According to MACE-MPA-0 (machine-learned potential), tetragonal germanium dioxide ((001)-plane biaxial strain: +3%, cell clamped out of plane) has a strain energy per atom of 19.40 meV per atom and a ⟨σ∥⟩ (tension positive) of 9.563 GPa.
According to SevenNet-l3i5 (machine-learned potential), Pt (Fm-3m) (+3% biaxial strain in the (001) plane) has a strain energy per atom of 13.12 meV per atom and a ⟨σ∥⟩ (tension positive) of 4.067 GPa.